Crystal	Space group	System	Method	Density of states within about 0.4 eV of the Fermi level [states/eV per atom]
IrGe4	P3121, trigonal	Bi incorporated on the Ir sublattice, 1 out of 6	rev-vdW-DF2	0.301